First-principles data

rutile tantalum dioxide (space group #136) by DFT (r2SCAN) → theoretical density 10.06 g cm⁻³, E_hull (compound itself excluded from the hull) 82 meV/atom, cohesive energy of the solid 7.32 eV atom⁻¹, DOS at EF 0.37 per eV per atom [experiment: density = 10 g/cm³ (tetragonal, 298 K)]
W6Fe7 (space group R-3m) by DFT (r2SCAN) → theoretical density 14.42 g cm⁻³, E_hull (compound itself excluded from the hull) 129 meV/atom, cohesive energy of the solid 6.06 eV atom⁻¹, DOS at EF 0.90 per eV per atom
monoclinic Al₄Os₈Ge₃Si₆ (space group #15) by DFT (r2SCAN) → theoretical density 11.12 g cm⁻³, cohesive energy of the solid 6.06 eV atom⁻¹
CaMgTe2 (space group P-3m1) by r2SCAN+rVV10 → theoretical density 4.59 g cm⁻³, E_hull (compound itself excluded from the hull) 33 meV/atom, cohesive energy of the solid 3.70 eV atom⁻¹